Simulation summary

Crystal  Space group  Case  Functional  Remark  Result
diffusion of the interstitial O along the Σ5 (310)[001] symmetric tilt grain boundary in fluorite CoSi2  -  -  PBEsol  not checked against measurements  migration barrier (along [001]) 1.58 eV; migration barrier (along [1-30]) 1.36 eV; migration barrier in the easiest direction minus the bulk's 0.47 eV; migration barrier in the easiest direction minus the bulk's, plus the segregation energy -1.07 eV
AlN  -  Zr at the Al position next to a H interstitial, charge -1, Cs symmetry, local vibrational mode: the 2nd highest of 3  r2SCAN  -  share of the mode's kinetic energy (on the defect's H) 0.97; angle of the motion from the c axis (for the defect's H) 90 degrees
amorphous SiO2 with a surface OH density of 4.1 nm⁻²  -  C atom (in a molecule with no bond to the surface; bonded to 3 H and C; one of 3 alike) of intact adsorbed tBuOH, adsorption density 0.69 nm⁻²  HSE06 ΔSCF on r²SCAN+rVV10 geometries  not checked against measurements; one small patch, and a learned potential made the glass; the surface is metastable, as it has a lower form  core-level C 1s binding-energy shift (relative to C bonded to 3 H and C in gaseous tBuOH) -0.08 eV
amorphous oxide of Ga and Zn in the atomic ratio 1:5  -  O atom (bonded to 5 Zn; to 4 Zn without the defect; 3.56 Å from the defect) at an O vacancy (charge +2; the missing O was bonded to 4 Zn; nearest metals Zn at 2.3 Å, Zn at 2.4 Å, Zn at 2.6 Å, Zn at 3.3 Å and Zn at 3.4 Å)  LAK on r²SCAN geometries  such values missed their lab check; a learned potential made the glass  quadrupole coupling C_Q of ¹⁷O 2.30 MHz
clean (111) surface of iridium  -  band of the antisymmetric N-C stretch of CH3 bonded to N (mixed with the rock of CH3 bonded to N; the lower in wavenumber of 2 such; one mode per cell) at the reacting site before the step NMe2* + H* → HNMe2 (earlier: HNMe2 dissociates at a bond to H), slab model with a cell area of 1.0 nm²  PBEsol  -  mean length of the stretching bonds 1.464 Å
amorphous oxide with a metal composition of In:Ga:Zn = 3:2:1  -  O atom (bonded to 3 In and 1 Ga; 2.94 Å from the defect) at interstitial H (charge -1; as H on metal; nearest metals In at 1.8 Å, Ga at 2.5 Å, Zn at 2.7 Å, In at 3.0 Å and Ga at 3.1 Å)  r2SCAN  not checked against measurements; a learned potential made the glass; usually not the lowest form at this charge; without the cell's charged background, about 0.2 eV higher per unit of positive charge; with the core hole its sign may differ  initial-state O 1s binding-energy shift (relative to its element's mean in the defect-free film) 0.09 eV; initial-state O 1s binding-energy shift (relative to the same atom without the defect) -0.22 eV
ZrO2 in space group Pca2₁ (No. 29)  -  film orientation (011), biaxial strain +1%, switching mode uniform, path with polar and spacer layers exchanged  PBEsol  the same calculation in r2SCAN+rVV10 missed its lab check; real films switch at far lower fields  intrinsic coercive field from the path's steepest slope (forward) 10.6 MV/cm; intrinsic coercive field from the path's steepest slope (backward) 10.5 MV/cm
amorphous In-Zn oxide (In:Zn = 1:2)  -  O atom (bonded to 2 In and 2 Zn; 2.95 Å from the defect) at an O vacancy with two H 4.3 Å away (charge 0; as two H on metals; the missing O was bonded to 4 In; the metals nearest to the vacant site are In at 2.2 Å, In at 2.7 Å, In at 2.7 Å, In at 2.9 Å and Zn at 3.0 Å)  HSE06 on r²SCAN geometries  such values missed their lab check; a learned potential made the glass; includes a lasting rearrangement of the glass; the sign means little, as η is near 1  quadrupole coupling C_Q of ¹⁷O -2.56 MHz
α-Al2O3  R-3c  La on Al's site next to interstitial H, in its lowest form at each charge  DD-r²SCAN  not checked against measurements  relaxation volume (charge -1, Fermi level at the valence band top) 23.5 Å³; relaxation volume (charge -1, Fermi level at the conduction band bottom) 15.4 Å³; slope of the formation energy with tensile biaxial strain in the (001) plane (charge -1, Fermi level at the valence band top) -1016 meV/%; slope of the formation energy with tensile strain under uniaxial stress along [100] (charge -1, Fermi level at the valence band top, minimum over orientations) -445 meV/%; slope of the formation energy with tensile strain under uniaxial stress along [100] (charge -1, Fermi level at the valence band top, maximum over orientations) -285 meV/%
MgO  -  Na at the Mg position next to Na at the Mg position, charge -1, spin 1/2, about C2v symmetry, nucleus: Mg with 6 O at 2.07 to 2.19 Å, 2.19 Å from the atom with the most spin, mean of 2 alike  r²SCAN on HSE06 geometries  HSE06, which gave the structure, may spread the hole too far  quadrupole coupling eQVzz/h of ²⁵Mg 2.93 MHz; net spin on the atom (in its Voronoi cell) -0.004 electrons
clean wurtzite ZnO(10-10)  -  Ti atom (in C9H21O3Ti; bonded to 3 O, and to 2 O and Zn of the surface) of the adsorbed product of the step Ti(OiPr)4 → Ti(OiPr)3* + OiPr*, adsorption density 0.75 nm⁻²  HSE06 ΔSCF on r²SCAN+rVV10 geometries  its lab check passed, but had no case like this; its calibration, in a metal, may not carry over; the product may have lower forms; less sure, as electrons probably drifted into a level that the hole pulls down; less sure for a transition metal in a compound  core-level Ti 2p3/2 binding energy (from the vacuum level of the adsorbate-free surface, calibrated to one measured line) 463.28 eV
amorphous oxide with a metal composition of In:Ga:Zn = 1:3:6  -  Zn atom (bonded to 4 O; 3.93 Å from the defect) at an O vacancy holding one H (charge +1; as H on metal; the missing O was bonded to 1 Ga and 2 Zn; nearest metals Zn at 1.8 Å, Ga at 1.8 Å, Ga at 2.8 Å, Zn at 2.9 Å and Zn at 3.4 Å)  HSE06 on r²SCAN geometries  such values missed their lab check; a learned potential made the glass  quadrupole coupling C_Q of ⁶⁷Zn -25.5 MHz